Simulation summary

tetragonal BaY₂S₄ (111) in P-4m2 / r2SCAN+rVV10 / surface energy: 0.74 J m⁻²
FeRu in Pm-3m, (210) surface / r²SCAN / surface energy: 2.86 J m⁻²